DFT results

With r2SCAN+rVV10, we obtain for a C atom (bonded to H and 2 C, and to Ru of the surface; one of 2 alike) of intact adsorbed NiCp2 on (2×2)-O/Ru(0001) (0.25 ML, hcp hollow) (areal coverage of 0.99 per square nanometer) (remark: partly dissociated, with a bond stretched by over 18%) a C-H bond distance of 1.09 angstrom, a smallest bonded C–C distance of 1.45 angstrom, a d_max(C–C) of 1.46 angstrom, a bond length between adsorbate C and surface Ru of 2.28 angstrom and a height h above the top non-H atom of the adsorbate-free slab of 1.1 angstrom.
Calculations on a C atom (in C4H10AlO; bonded to 3 H and C; one of 2 alike) of the adsorbed product of the step O-H* + AlMe2(OiPr) → O-AlMe(OiPr)* + CH4 on hydroxyl-terminated hexagonal La2O3(0001) with a surface OH density of 10.0 nm⁻² (areal coverage of 0.83 per square nanometer) with r2SCAN+rVV10 (remark: one of several forms of this termination; the surface is metastable, as it has a lower form; the product may have lower forms) yield a C-H bond distance of 1.09 angstrom, a length of the C–C bond of 1.52 angstrom and a height h above the top non-H atom of the adsorbate-free slab of 3.0 angstrom.
Calculations on a C atom (in C2H6Ga; bonded to 3 H and Ga; one of 2 alike) of the adsorbed product of the step GaMe3 → GaMe2* + Me* on pristine platinum (111) substrate (areal coverage of 0.94 per square nanometer) with r2SCAN+rVV10 (remark: the program warned about the relaxation's electronic state; the product may have lower forms) yield a C-H bond distance of 1.09 angstrom, a C-Ga bond distance of 1.98 angstrom and a height h above the top non-H atom of the adsorbate-free slab of 3.2 angstrom.
With r2SCAN+rVV10, we obtain for a C atom (in C4H10N; bonded to 2 H, N and C; one of 2 alike) of the adsorbed product of the step SiH2(NEt2)2 → SiH2(NEt2)* + NEt2* on bare TiN(100) (coverage 0.86 per nm²) (remark: the program warned about the relaxation's electronic state; the product may have lower forms) a C-H bond distance of 1.10 angstrom, a C-N bond distance of 1.45 angstrom, a length of the C–C bond of 1.53 angstrom and a height h above the top non-H atom of the adsorbate-free slab of 2.9 angstrom.
Calculations on a C atom (in CH3; bonded to 3 H, and to 3 Cu of the surface; one of 2 alike) of the adsorbed product of the step AlMe* → Al* + Me* (earlier: AlMe3 monomer dissociates at its bond to Me, then the fragment gives Me to the face) on pristine copper (111) substrate (areal coverage of 1.14 per square nanometer) with r2SCAN+rVV10 (remark: the product may have lower forms) yield a C-H bond distance of 1.10 angstrom, a distance from C to the nearest surface Cu atom of 2.19 angstrom, a maximum C–Cu bond distance to the substrate of 2.22 angstrom and a height h above the top non-H atom of the adsorbate-free slab of 1.7 angstrom.
Calculations on a C atom (in a molecule with no bond to the surface; bonded to 3 H and C; one of 6 alike) of intact adsorbed W(NtBu)2(NMe2)2 on β-Si3N4(0001) slab terminated by 6.0 NH2 and 6.0 NH per square nanometer of surface (areal coverage of 0.67 per square nanometer) with r2SCAN+rVV10 yield a C-H bond distance of 1.09 angstrom, a length of the C–C bond of 1.53 angstrom and a height h above the top non-H atom of the adsorbate-free slab of 3.8 angstrom.
Calculations on a C atom (bonded to 3 H and C; one of 3 alike) of intact adsorbed Sc(MeCp)3 on α-cristobalite SiO2(101) with 4.9 single silanols per nm² (coverage 0.61 per nm²) with r2SCAN+rVV10 (remark: partly dissociated, with a bond stretched by over 18%) yield a C-H bond distance of 1.09 angstrom, a length of the C–C bond of 1.50 angstrom and a height h above the top non-H atom of the adsorbate-free slab of 4.8 angstrom.
With r2SCAN+rVV10, we obtain for a C atom (in C4H10AlO; bonded to H, O and 2 C) of the adsorbed product of the step O-H* + AlMe2(OiPr) → O-AlMe(OiPr)* + CH4 on hydroxylated wurtzite ZnO(0001) (5.6 bridging OH/nm²) (areal coverage of 0.92 per square nanometer) (remark: the slab has an unscreened polarization field; the product may have lower forms) a C-H bond distance of 1.10 angstrom, a C-O bond distance of 1.44 angstrom, a length of the C–C bond of 1.52 angstrom and a height h above the top non-H atom of the adsorbate-free slab of 1.7 angstrom.
With r2SCAN+rVV10, we obtain for a C atom (in C6H17HfN2O; bonded to 2 H, N and C; one of 2 alike) of the adsorbed product of the step O-Hf(NEtMe)3* + H2O → O-Hf(NEtMe)2(OH)* + HNEtMe (earlier: Hf(NEtMe)4 binds at O-H and loses NEtMe as HNEtMe) on Ta2O5 (amorphous, 4.7 surface OH per nm²) (areal coverage of 0.79 per square nanometer) (remark: one small patch, and a learned potential made the glass; the surface is metastable, as it has a lower form; the product may have lower forms) a C-H bond distance of 1.10 angstrom, a C-N bond distance of 1.45 angstrom, a length of the C–C bond of 1.53 angstrom and a height h above the top non-H atom of the adsorbate-free slab of 0.8 angstrom.
Calculations on a C atom (bonded to H, 2 C and Mg; C-C 1.42 Å, C-Mg 2.36 Å; one of 5 alike) of intact adsorbed MgCp2 on a-Al2O3 (7.2 F/nm²) (areal coverage of 0.90 per square nanometer) with r2SCAN+rVV10 (remark: one small patch, and a learned potential made the glass; the surface is metastable, as it has a lower form; partly dissociated, with a bond stretched by over 18%; a bond of the surface opens) yield a C-H bond distance of 1.08 angstrom and a height h above the top non-H atom of the adsorbate-free slab of 2.5 angstrom.
With r2SCAN+rVV10, we obtain for a C atom (bonded to 3 H and O) of intact adsorbed MeOH on clean GaN(10-10) (areal coverage of 1.01 per square nanometer) (remark: at best metastable, as a reacted form is lower) a C-H bond distance of 1.09 angstrom, a C-O bond distance of 1.45 angstrom and a height h above the top non-H atom of the adsorbate-free slab of 2.5 angstrom.